DFT results

- AlCr2V3O12 (space group C2/m): r²SCAN+U K_0 167 GPa